WC run on BeMg3Te3S [Cm] (remark: doubtful: it includes the strain energy of another functional's geometry) finished: excess enthalpy over a mechanical mixture of Cm BeMg3Te4 and Cm BeMg3S4 = -0.203 meV atom⁻¹